Calculated properties

With r²SCAN, we obtain for hexagonal InTi₄SbN₂ (No. 187) an In-site Vzz of -25.2 ×10²¹ V/m², an In-site field-gradient asymmetry parameter of 0.00, a magnitude of e²qQ/h at the In site of 470 MHz, a highest ν_NQR(In) of 78.4 MHz, a Sb-site Vzz of -20.0 ×10²¹ V/m² and a Sb-site field-gradient asymmetry parameter of 0.00. Calculations on the Mössbauer signal from 237Np nuclei in cubic NpGdRa₂O₆ (No. 225) with r²SCAN yield a δIS (Np, rel. to NpAl₂) of -40 mm/s.